* Ge, (110) surface, 8.1 Å film, hydrogen-capped: AM05 electron affinity 3.38 eV
* In3PSb2 [No. 44], (010) surface, 20.1 Å film: revPBE+D3(BJ) (remark: doubtful: it includes the strain energy of another functional's geometry) surface energy 0.63 J/m²
* In2SeS [No. 160], ultrathin sheet, 3 layers: PBE calculated smallest direct gap 0.919 eV
* AgCuCs6O2 [No. 187]: WC calculated band gap 1.48 eV